Calculated properties

| Crystal | Symmetry | Case | Functional | Result |
|---|---|---|---|---|
| Ni5Pt2IrSi8 | Pm | neutral Pt on the Ni site (site 4 of 5), supercell size: 32 atoms | DFT (PBEsol) | density of states within about 0.4 eV of the Fermi level 0.251 states/eV per atom |
| NiCoB2 | Amm2 | - | PET-OMat-S (machine-learned potential) | lowest optical phonon at the zone centre (negative if imaginary) 226.6 cm⁻¹ |